Calculations on mercurous oxide (Hg2O) [Pccn, no. 56] with r²SCAN+rVV10 yield a formation energy of -0.25 eV per atom. Calculations on Ca2NSbSr [P4/mmm, no. 123] with DFT-r2SCAN yield a formation energy of -1.22 eV per atom. Calculations on RhZnZr2 [Fm-3m, no. 225] with DFT-r2SCAN yield a formation energy of -0.48 eV per atom. Calculations on AgCrF5 [C2/c, no. 15] with r²SCAN+U yield a formation energy of -2.29 eV per atom. Calculations on Ni3O9Sr4 [Imm2, no. 44] with DFT-r2SCAN yield a formation energy of -2.09 eV per atom. Calculations on Fe3O6Ti [P1, no. 1] with r²SCAN+U yield a formation energy of -2.11 eV per atom. Calculations on TiVMn [Imma] with DFT-r2SCAN yield a formation energy of -0.14 eV per atom. With DFT-r2SCAN, we obtain for Mn6P2Se3 [R3m, no. 160] a formation energy of -0.74 eV per atom. With r²SCAN+rVV10, we obtain for La2OsI2 [P-3m1] a formation energy of -0.90 eV per atom. With DFT-r2SCAN, we obtain for CeCo2Si2 [I4/mmm, no. 139] (no spin) a formation energy of -0.68 eV per atom. With PBE0, we obtain for cobalt oxide hydroxide (CoO(OH)) [Pmn21, no. 31] a formation energy of -1.22 eV per atom. Calculations on CoFeNb [Cmcm, no. 63] with DFT-r2SCAN yield a formation energy of -0.06 eV per atom. With DFT-PBE, we obtain for Ba2YBiO6 [R-3] a formation energy of -2.42 eV per atom. Calculations on AlF6LiRb2 [P-3m1, no. 164] with DFT-r2SCAN yield a formation energy of -3.44 eV per atom. Calculations on Li4MoNiO6 [C2, no. 5] with DFT-PBE yield a formation energy of -1.85 eV per atom. Calculations on NaAlCrO5 [P21] (no spin) with r²SCAN+U yield a formation energy of -2.27 eV per atom. With DFT-HSE06, we obtain for Na2GeTeO6 [P-31c] a formation energy of -1.55 eV per atom. Calculations on LiNbO5Pb2 [I4mm, no. 107] with vdW-DF-cx yield a formation energy of -1.95 eV per atom. With r²SCAN+rVV10, we obtain for Mn2SSe [Pmmn, no. 59] a formation energy of -1.01 eV per atom. Calculations on iron(III) chloride (FeCl3) [C2/c, no. 15] with r²SCAN+U+rVV10 yield a formation energy of -0.99 eV per atom. Experiment gives FeCl3 (molysite, R-3) a formation enthalpy of -399.5 kJ/mol (298.15 K). With r²SCAN+U, we obtain for F8MnSb [C2/c, no. 15] a formation energy of -2.52 eV per atom. With DFT-r2SCAN, we obtain for LiScS2 [I41/amd] a formation energy of -2.00 eV per atom. With DFT (LDA), we obtain for Li2S4W [I-4, no. 82] a formation energy of -0.81 eV per atom. With DFT-PBE, we obtain for CLuMoS [P63mc, no. 186] a formation energy of -0.71 eV per atom.